## dried a-SiO$_{2}$ substrate with strained Si exposed at the surface and free OH at 1.4 groups/nm², reaction MoO2Cl2 → MoO2Cl2* (in which the surface's O-Si bond parts) at a full inhibitor layer of (dimethylamino)trimethylsilane (bound by SiMe3(NMe2) → SiC3H9* + C2H6N*; 0.7 per nm²), 1.45 nm² supercell, gas pressure 10 Pa
transition-state theory on optB88-vdW//r²SCAN+rVV10 results
remark: not checked against measurements; an unconfirmed saddle; one patch of a glass that a learned potential made; the slab has a lower form; with estimated vibrations
Arrhenius parameter E$_{a}$ for the rate constant from the adsorbed state at 400 °C: 0.94 eV
log10 of the forward rate constant from the adsorbed state (s⁻¹) at 400 °C: 5.3
log10 of the backward rate constant (s⁻¹) at 400 °C: 1.8
log10(r$_{fwd}$ / s⁻¹) per site at 400 °C, reverse reaction neglected: -0.6